Relaxed structures from a DFT study of Ti on Ge's site at the 30° Shockley partial in Ge (Fd-3m)

They can include metastable forms and reference structures, such as a clean host or a free molecule. Learned potentials proposed many of the starting structures, and made any amorphous part.

The defect in the dipole's cell (Ge575Ti, charge -1, net moment 0.4 μB), relaxed in r2SCAN:
576
Lattice="21.4749 -19.7064 0.976 20.3655 19.7064 -0.8394 0 0 16.0607" pbc="T T T"
Ge 12.515 9.42 -0.337
Ge 28.772 10.253 -0.274
Ge 17.226 6.143 -0.16
Ge 26.495 6.962 -0.185
Ge 26.473 9.411 -0.194
Ge 14.854 10.234 -0.213
Ge 14.881 12.703 -0.192
Ge 21.944 2.86 -0.05
Ge 17.281 3.685 -0.09
Ge 24.246 3.685 -0.077
Ge 24.19 6.139 -0.132
Ge 19.547 6.958 -0.131
Ge 19.527 9.417 -0.146
Ge 21.846 10.234 -0.141
Ge 21.853 12.693 -0.113
Ge 17.218 13.519 -0.124
Ge 24.168 13.514 -0.14
Ge 24.205 15.971 -0.074
Ge 17.278 15.982 -0.046
Ge 19.617 16.813 -0.022
Ge 19.746 -0.417 0.087
Ge 15.2 0.404 0.076
Ge 22.045 0.404 0.063
Ge 12.935 -0.43 0.16
Ge 12.97 -2.9 0.291
Ge 26.891 -2.863 0.261
Ge 29.327 -6.951 0.42
Ge 10.747 -6.3 0.464
Ge 31.662 -6.095 0.526
Ge 10.74 -3.894 0.462
Ge 31.661 -3.599 0.459
Ge 8.41 -7.022 0.588
Ge 6.141 -2.896 0.704
Ge 34.029 -2.843 0.885
Ge 6.2 -0.411 0.877
Ge 3.944 0.428 0.973
Ge 41.281 -0.42 1.102
Ge 38.995 0.43 1.152
Ge 4.231 2.886 1.193
Ge 34.252 -0.385 1.339
Ge 6.599 3.686 1.273
Ge 6.647 6.153 1.363
Ge 34.489 3.813 1.555
Ge 34.568 6.241 1.579
Ge 8.996 6.939 1.577
Ge 11.347 10.269 1.641
Ge 13.713 6.134 1.749
Ge 29.959 7.009 1.68
Ge 29.944 9.449 1.702
Ge 9.599 -0.652 1.796
Ge 11.436 2.808 1.754
Ge 32.212 3.02 1.778
Ge 13.756 3.669 1.838
Ge 27.668 6.154 1.811
Ge 16.041 6.957 1.831
Ge 16.031 9.421 1.808
Ge 25.315 10.227 1.824
Ge 25.314 12.677 1.847
Ge 18.461 2.861 1.941
Ge 25.418 2.866 1.93
Ge 20.772 3.68 1.946
Ge 27.711 3.7 1.865
Ge 20.714 6.136 1.886
Ge 23.027 6.955 1.876
Ge 23.004 9.409 1.862
Ge 18.359 10.238 1.858
Ge 18.375 12.7 1.886
Ge 20.701 13.52 1.904
Ge 30.089 -0.39 2.018
Ge 25.553 0.41 2.016
Ge 20.751 15.979 1.977
Ge 23.074 16.808 1.958
Ge 16.287 -0.42 2.137
Ge 23.253 -0.417 2.059
Ge 11.749 0.383 2.141
Ge 18.587 0.407 2.093
Ge 18.744 -16.799 2.158
Ge 21.079 -15.982 2.159
Ge 21.139 -13.523 2.243
Ge 21.068 -3.689 2.207
Ge 16.421 -2.875 2.226
Ge 23.38 -2.871 2.21
Ge 16.524 -12.685 2.306
Ge 23.466 -12.707 2.259
Ge 16.525 -10.236 2.333
Ge 23.482 -10.245 2.291
Ge 18.836 -9.415 2.291
Ge 25.81 -9.432 2.339
Ge 18.813 -6.962 2.279
Ge 25.799 -6.968 2.318
Ge 14.173 -6.164 2.349
Ge 21.127 -6.145 2.265
Ge 14.128 -3.711 2.295
Ge 28.083 -3.679 2.313
Ge 28.128 -6.145 2.4
Ge 9.581 -3.008 2.436
Ge 30.401 -2.817 2.394
Ge 32.235 0.652 2.365
Ge 30.493 -10.281 2.507
Ge 11.895 -9.457 2.462
Ge 11.881 -7.019 2.483
Ge 32.843 -6.951 2.57
Ge 7.255 -6.217 2.615
Ge 7.277 -3.779 2.657
Ge 35.193 -6.166 2.78
Ge 7.574 0.375 2.8
Ge 35.241 -3.698 2.869
Ge 37.605 -2.887 2.945
Ge 2.826 -0.425 2.973
Ge 0.54 0.417 3.03
Ge 37.885 -0.423 3.16
Ge 35.626 0.414 3.262
Ge 7.8 2.824 3.261
Ge 35.676 2.901 3.469
Ge 10.176 6.078 3.621
Ge 33.418 7.042 3.598
Ge 10.171 3.582 3.688
Ge 31.057 3.893 3.741
Ge 31.086 6.299 3.709
Ge 12.511 6.937 3.728
Ge 12.516 9.421 3.678
Ge 28.788 10.237 3.74
Ge 26.506 6.968 3.828
Ge 26.478 9.418 3.82
Ge 14.853 10.239 3.804
Ge 14.875 12.712 3.828
Ge 14.952 2.853 3.889
Ge 28.841 2.89 3.886
Ge 17.275 3.677 3.928
Ge 24.254 3.683 3.937
Ge 17.22 6.137 3.856
Ge 24.2 6.139 3.881
Ge 19.542 6.956 3.885
Ge 19.526 9.415 3.867
Ge 21.846 10.235 3.873
Ge 21.86 12.695 3.899
Ge 17.213 13.522 3.897
Ge 24.179 13.514 3.872
Ge 24.225 15.974 3.935
Ge 28.9 0.42 3.999
Ge 21.952 2.862 3.963
Ge 17.267 15.985 3.978
Ge 19.605 16.81 4.001
Ge 19.795 -0.414 4.089
Ge 26.636 -0.416 4.079
Ge 15.074 0.401 4.125
Ge 22.094 0.407 4.066
Ge 22.212 -16.818 4.159
Ge 17.62 -15.976 4.209
Ge 24.554 -15.988 4.184
Ge 17.594 -3.693 4.233
Ge 24.558 -3.697 4.241
Ge 19.896 -2.869 4.203
Ge 12.767 -0.457 4.238
Ge 17.668 -13.52 4.292
Ge 24.619 -13.527 4.269
Ge 19.984 -12.7 4.261
Ge 26.959 -12.716 4.337
Ge 19.993 -10.242 4.293
Ge 22.312 -9.426 4.295
Ge 15.346 -6.969 4.345
Ge 22.292 -6.968 4.282
Ge 24.614 -6.155 4.31
Ge 17.651 -6.146 4.288
Ge 12.971 -2.903 4.313
Ge 26.872 -2.864 4.281
Ge 13.061 -10.241 4.449
Ge 26.986 -10.246 4.36
Ge 15.367 -9.418 4.353
Ge 29.335 -6.949 4.434
Ge 29.325 -9.433 4.485
Ge 10.699 -6.171 4.489
Ge 31.673 -6.093 4.536
Ge 10.683 -3.709 4.494
Ge 31.687 -3.599 4.465
Ge 8.407 -7.022 4.605
Ge 6.184 -2.926 4.709
Ge 6.397 -0.46 4.822
Ge 34.076 -2.854 4.875
Ge 4.095 0.407 4.936
Ge 32.307 0.637 4.93
Ge 34.449 -0.419 5.246
Ge 41.223 -0.424 5.165
Ge 38.936 0.418 5.234
Ge 4.252 2.876 5.194
Ge 6.613 3.677 5.267
Ge 6.657 6.147 5.367
Ge 34.578 3.781 5.502
Ge 32.284 2.987 5.62
Ge 34.59 6.219 5.563
Ge 9.002 6.937 5.587
Ge 29.939 9.459 5.749
Ge 11.346 10.27 5.656
Ge 11.405 2.791 5.784
Ge 13.702 6.122 5.768
Ge 27.658 6.16 5.836
Ge 16.035 6.947 5.846
Ge 29.949 7.024 5.754
Ge 16.03 9.412 5.819
Ge 25.313 10.224 5.84
Ge 30.261 -0.369 5.923
Ge 13.738 3.651 5.858
Ge 27.689 3.707 5.889
Ge 20.717 6.137 5.899
Ge 23.03 6.954 5.888
Ge 23.003 9.408 5.876
Ge 18.359 10.232 5.871
Ge 18.381 12.694 5.896
Ge 25.308 12.673 5.868
Ge 20.707 13.516 5.915
Ge 18.467 2.863 5.955
Ge 25.403 2.867 5.961
Ge 20.777 3.681 5.961
Ge 20.762 15.976 5.985
Ge 23.087 16.808 5.964
Ge 16.325 -0.42 6.102
Ge 23.223 -0.419 6.109
Ge 18.615 0.409 6.075
Ge 25.512 0.411 6.084
Ge 18.745 -16.814 6.199
Ge 21.073 -15.984 6.183
Ge 21.064 -3.691 6.224
Ge 16.426 -2.875 6.233
Ge 23.373 -2.873 6.228
Ge 21.132 -13.525 6.26
Ge 16.53 -12.681 6.316
Ge 23.458 -12.703 6.276
Ge 16.526 -10.232 6.348
Ge 23.481 -10.242 6.306
Ge 18.837 -9.417 6.307
Ge 18.811 -6.963 6.298
Ge 25.806 -6.961 6.332
Ge 21.123 -6.147 6.284
Ge 14.135 -3.713 6.317
Ge 28.102 -3.663 6.322
Ge 11.576 0.358 6.264
Ge 25.811 -9.427 6.356
Ge 14.178 -6.165 6.359
Ge 28.138 -6.135 6.41
Ge 30.434 -2.804 6.393
Ge 30.494 -10.283 6.521
Ge 11.891 -9.45 6.459
Ge 11.884 -7.017 6.452
Ge 32.838 -6.95 6.588
Ge 7.248 -6.224 6.637
Ge 9.548 -2.999 6.586
Ge 7.254 -3.788 6.705
Ge 35.183 -6.16 6.805
Ge 35.226 -3.689 6.9
Ge 2.897 -0.424 6.93
Ge 7.389 0.412 6.924
Ge 37.586 -2.886 6.974
Ge 0.611 0.417 7
Ge 37.743 -0.417 7.23
Ge 9.528 -0.646 7.259
Ge 35.442 0.448 7.349
Ge 7.765 2.845 7.292
Ge 35.659 2.912 7.48
Ge 10.167 6.081 7.64
Ge 33.432 7.016 7.595
Ge 10.153 3.588 7.709
Ge 31.155 3.703 7.71
Ge 31.139 6.165 7.708
Ge 12.505 6.936 7.744
Ge 12.515 9.418 7.691
Ge 26.494 6.963 7.85
Ge 26.472 9.413 7.839
Ge 14.856 10.228 7.813
Ge 28.771 10.254 7.762
Ge 14.885 12.695 7.831
Ge 29.071 0.446 7.949
Ge 14.966 2.853 7.901
Ge 28.868 2.894 7.883
Ge 17.281 3.685 7.941
Ge 17.226 6.143 7.87
Ge 24.189 6.14 7.901
Ge 19.547 6.958 7.9
Ge 19.527 9.417 7.883
Ge 21.847 10.234 7.889
Ge 21.853 12.692 7.917
Ge 17.221 13.515 7.905
Ge 24.169 13.513 7.89
Ge 21.943 2.86 7.985
Ge 24.245 3.686 7.962
Ge 17.283 15.977 7.983
Ge 24.205 15.97 7.956
Ge 19.622 16.808 8.009
Ge 19.746 -0.417 8.118
Ge 26.764 -0.412 8.059
Ge 15.2 0.405 8.107
Ge 22.044 0.405 8.095
Ge 22.234 -16.818 8.164
Ge 17.615 -15.982 8.235
Ge 24.571 -15.991 8.187
Ge 19.888 -2.871 8.221
Ge 12.935 -0.429 8.19
Ge 17.661 -13.523 8.31
Ge 24.626 -13.529 8.275
Ge 19.979 -12.703 8.278
Ge 26.966 -12.724 8.345
Ge 19.993 -10.244 8.309
Ge 22.313 -9.425 8.311
Ge 22.298 -6.966 8.296
Ge 17.639 -6.147 8.305
Ge 24.621 -6.149 8.323
Ge 17.585 -3.692 8.25
Ge 24.565 -3.689 8.252
Ge 12.97 -2.899 8.322
Ge 26.887 -2.865 8.29
Ge 26.987 -10.252 8.373
Ge 15.361 -9.426 8.369
Ge 15.334 -6.976 8.363
Ge 29.328 -6.95 8.449
Ge 13.051 -10.243 8.457
Ge 29.324 -9.435 8.499
Ge 10.745 -6.297 8.499
Ge 10.739 -3.891 8.495
Ge 31.668 -3.597 8.487
Ge 8.409 -7.021 8.621
Ge 31.663 -6.093 8.555
Ge 6.142 -2.896 8.734
Ge 34.039 -2.84 8.906
Ge 6.202 -0.411 8.905
Ge 3.946 0.427 9.001
Ge 41.296 -0.426 9.135
Ge 39.011 0.416 9.192
Ge 4.237 2.884 9.217
Ge 6.603 3.685 9.3
Ge 34.261 -0.389 9.367
Ge 6.648 6.152 9.392
Ge 34.565 3.767 9.525
Ge 34.588 6.207 9.581
Ge 8.997 6.937 9.607
Ge 29.963 7.006 9.718
Ge 29.945 9.447 9.737
Ge 11.346 10.264 9.669
Ge 9.598 -0.65 9.827
Ge 11.436 2.809 9.784
Ge 32.261 3.002 9.765
Ge 13.712 6.134 9.779
Ge 27.67 6.155 9.844
Ge 16.03 9.421 9.838
Ge 13.755 3.669 9.868
Ge 27.724 3.701 9.906
Ge 20.713 6.137 9.918
Ge 16.041 6.957 9.862
Ge 23.026 6.956 9.908
Ge 23.002 9.41 9.894
Ge 18.359 10.236 9.888
Ge 25.313 10.228 9.856
Ge 18.376 12.697 9.916
Ge 25.313 12.678 9.879
Ge 20.702 13.517 9.935
Ge 30.09 -0.395 10.045
Ge 25.553 0.41 10.048
Ge 18.459 2.862 9.973
Ge 25.428 2.866 9.967
Ge 20.77 3.681 9.979
Ge 20.754 15.976 10.009
Ge 23.077 16.806 9.988
Ge 23.253 -0.417 10.09
Ge 18.586 0.408 10.124
Ge 18.771 -16.818 10.207
Ge 21.091 -15.986 10.188
Ge 21.068 -3.69 10.237
Ge 23.38 -2.872 10.24
Ge 16.287 -0.419 10.168
Ge 11.749 0.383 10.171
Ge 21.139 -13.527 10.272
Ge 16.528 -12.686 10.338
Ge 23.465 -12.709 10.288
Ge 23.48 -10.248 10.32
Ge 18.837 -9.418 10.32
Ge 18.813 -6.964 10.308
Ge 25.798 -6.97 10.347
Ge 21.126 -6.146 10.295
Ge 14.128 -3.71 10.326
Ge 28.082 -3.683 10.341
Ge 16.421 -2.875 10.257
Ge 16.526 -10.236 10.363
Ge 25.809 -9.434 10.368
Ge 14.172 -6.163 10.38
Ge 28.126 -6.149 10.429
Ge 30.4 -2.825 10.42
Ge 32.239 0.642 10.384
Ge 30.492 -10.283 10.536
Ge 11.896 -9.459 10.496
Ge 11.882 -7.02 10.517
Ge 9.58 -3.006 10.469
Ge 32.842 -6.957 10.597
Ge 7.254 -6.216 10.647
Ge 7.276 -3.778 10.688
Ge 35.196 -6.183 10.802
Ge 7.573 0.376 10.83
Ge 35.246 -3.723 10.881
Ge 37.61 -2.901 10.976
Ge 2.832 -0.428 11.004
Ge 0.549 0.416 11.062
Ge 37.899 -0.441 11.194
Ge 35.639 0.387 11.287
Ge 7.799 2.825 11.291
Ge 35.713 2.873 11.46
Ge 33.435 7.013 11.61
Ge 10.17 3.581 11.718
Ge 10.175 6.077 11.651
Ge 31.101 6.286 11.739
Ge 12.515 9.42 11.709
Ge 31.132 3.877 11.763
Ge 12.51 6.936 11.758
Ge 14.852 10.238 11.834
Ge 28.789 10.237 11.772
Ge 14.95 2.853 11.92
Ge 28.889 2.889 11.914
Ge 17.218 6.138 11.887
Ge 24.201 6.139 11.912
Ge 19.541 6.956 11.916
Ge 26.507 6.968 11.86
Ge 19.525 9.416 11.899
Ge 26.479 9.419 11.852
Ge 21.845 10.236 11.904
Ge 14.873 12.71 11.859
Ge 21.859 12.695 11.931
Ge 17.213 13.515 11.928
Ge 24.178 13.515 11.903
Ge 28.906 0.418 12.028
Ge 21.953 2.862 11.994
Ge 17.272 3.678 11.959
Ge 24.256 3.683 11.968
Ge 17.27 15.976 12.009
Ge 24.225 15.974 11.967
Ge 19.607 16.808 12.031
Ge 19.795 -0.414 12.12
Ge 26.641 -0.415 12.108
Ge 22.094 0.408 12.096
Ge 22.236 -16.82 12.178
Ge 17.648 -15.984 12.241
Ge 24.569 -15.989 12.209
Ge 19.897 -2.869 12.233
Ge 15.073 0.401 12.156
Ge 17.673 -13.525 12.323
Ge 24.62 -13.528 12.297
Ge 19.987 -12.701 12.29
Ge 19.994 -10.243 12.323
Ge 22.314 -9.426 12.325
Ge 22.293 -6.967 12.312
Ge 24.615 -6.154 12.339
Ge 17.651 -6.147 12.317
Ge 17.594 -3.694 12.263
Ge 24.56 -3.695 12.271
Ge 12.971 -2.903 12.344
Ge 26.874 -2.864 12.31
Ge 12.766 -0.457 12.269
Ge 26.959 -12.719 12.366
Ge 26.984 -10.25 12.39
Ge 15.369 -9.418 12.381
Ge 15.346 -6.969 12.374
Ge 13.071 -10.261 12.471
Ge 29.322 -9.44 12.515
Ge 29.328 -6.96 12.463
Ge 10.699 -6.171 12.52
Ge 10.683 -3.708 12.526
Ge 31.669 -3.627 12.49
Ge 8.407 -7.022 12.636
Ge 31.664 -6.112 12.565
Ge 6.184 -2.925 12.74
Ge 34.058 -2.926 12.878
Ge 6.398 -0.459 12.853
Ge 4.096 0.407 12.969
Ge 32.315 0.626 12.95
Ge 34.421 -0.516 13.216
Ge 41.229 -0.427 13.195
Ge 4.253 2.876 13.227
Ge 38.946 0.418 13.266
Ge 6.613 3.677 13.299
Ge 6.657 6.147 13.398
Ge 34.678 3.764 13.517
Ge 34.601 6.211 13.591
Ge 9.002 6.936 13.618
Ge 32.354 2.97 13.67
Ge 11.345 10.267 13.687
Ge 11.404 2.791 13.815
Ge 13.701 6.122 13.799
Ge 29.956 7.016 13.781
Ge 29.944 9.453 13.776
Ge 13.736 3.651 13.889
Ge 27.708 3.704 13.908
Ge 20.716 6.138 13.929
Ge 27.664 6.158 13.864
Ge 16.033 6.949 13.878
Ge 23.029 6.955 13.918
Ge 16.028 9.415 13.852
Ge 23.002 9.408 13.907
Ge 18.358 10.232 13.904
Ge 25.313 10.224 13.87
Ge 18.38 12.694 13.93
Ge 25.308 12.673 13.899
Ge 20.706 13.517 13.947
Ge 30.266 -0.372 13.95
Ge 18.465 2.863 13.984
Ge 25.416 2.867 13.985
Ge 20.775 3.681 13.989
Ge 20.761 15.977 14.017
Ge 23.086 16.809 13.995
Ge 16.325 -0.421 14.132
Ge 23.226 -0.418 14.139
Ge 18.615 0.409 14.105
Ge 25.516 0.411 14.113
Ge 18.795 -16.813 14.219
Ge 21.109 -15.98 14.199
Ge 21.139 -13.52 14.289
Ge 16.539 -12.675 14.347
Ge 23.463 -12.7 14.306
Ge 23.483 -10.239 14.336
Ge 18.84 -9.413 14.336
Ge 18.812 -6.96 14.328
Ge 21.125 -6.145 14.314
Ge 14.135 -3.714 14.347
Ge 21.065 -3.689 14.254
Ge 16.426 -2.877 14.263
Ge 23.376 -2.872 14.258
Ge 11.576 0.358 14.295
Ge 16.529 -10.228 14.377
Ge 25.813 -9.426 14.385
Ge 25.807 -6.96 14.362
Ge 14.179 -6.167 14.388
Ge 28.138 -6.135 14.44
Ge 28.102 -3.663 14.351
Ge 30.436 -2.808 14.422
Ge 11.897 -9.462 14.481
Ge 11.887 -7.025 14.478
Ge 30.493 -10.284 14.552
Ge 32.836 -6.953 14.62
Ge 9.548 -2.998 14.616
Ge 7.247 -6.223 14.667
Ge 7.254 -3.787 14.736
Ge 35.181 -6.162 14.838
Ge 35.219 -3.691 14.932
Ge 37.584 -2.889 14.998
Ge 2.896 -0.424 14.962
Ge 0.61 0.417 15.033
Ge 7.389 0.412 14.956
Ge 37.723 -0.408 15.247
Ge 9.528 -0.646 15.29
Ge 35.36 0.373 15.278
Ge 7.763 2.846 15.326
Ti 35.668 2.831 15.611
Ge 33.437 7.012 15.625
Ge 10.152 3.589 15.741
Ge 31.168 3.694 15.74
Ge 10.166 6.082 15.672
Ge 31.145 6.159 15.737
Ge 12.505 6.937 15.775
Ge 14.966 2.853 15.931
Ge 28.875 2.893 15.908
Ge 29.076 0.446 15.978
Ge 26.768 -0.41 16.089
Ge 22.233 -16.817 16.198
Ge 24.57 -15.99 16.221
Ge 17.636 -15.938 16.204
Ge 17.69 -13.493 16.339
Ge 24.625 -13.528 16.307
Ge 20 -12.678 16.309
Ge 20.003 -10.226 16.339
Ge 22.322 -9.415 16.342
Ge 22.303 -6.958 16.327
Ge 17.64 -6.147 16.335
Ge 17.586 -3.692 16.281
Ge 24.569 -3.685 16.283
Ge 19.889 -2.871 16.251
Ge 26.966 -12.724 16.376
Ge 26.986 -10.252 16.403
Ge 15.362 -9.427 16.398
Ge 15.334 -6.977 16.393
Ge 24.625 -6.145 16.354
Ge 13.052 -10.246 16.484
Ge 29.323 -9.435 16.53
